| Formula | Space group | Method | Calculated band gap [eV] |
|---|---|---|---|
| Tl2CS3 | Cmcm | r2SCAN+rVV10 | 0.0 |